DFT results

Crystal, Symmetry, Functional, ΔHf [eV atom⁻¹]
Ba4IrAuBr2, P2/m, r²SCAN+rVV10, -1.21
NiRhCu, P3m1, r²SCAN, 0.06